Co3Ni5 (space group Cmmm) was studied in r2SCAN, from the optical spectrum, where its plasma frequency of the Drude term equals 6.77 eV. Within r2SCAN, from the optical spectrum, W5Ge3 (space group I4/mcm) is found to have a plasma frequency of the Drude term of 3.33 eV. LaAu3In4 (space group P4/mmm) (wavelength: 300, thickness: 10) was studied in PBEsol, from the optical spectrum, where its plasma frequency of the Drude term equals 5.35 eV. VTa5 (space group Cmmm) was studied in r2SCAN, from the optical spectrum, where its plasma frequency of the Drude term equals 5.60 eV.